DFT results

With r2SCAN, we obtain for AgCuSb (I4/mmm) an electric field gradient (EFG) Vzz at antimony nuclei of -3.91 ×10²¹ V/m², an electric field gradient asymmetry η at the antimony nucleus of 0.00, a magnitude of the Sb quadrupole coupling constant of 51.4 MHz and a highest pure quadrupole resonance frequency of antimony of 15.4 MHz. With r2SCAN+U, we obtain for Mn2LiKSi4O12 (C2/m) an electric field gradient (EFG) Vzz at silicon nuclei of -2.19 ×10²¹ V/m² and an electric field gradient asymmetry η at the silicon nucleus of 0.20.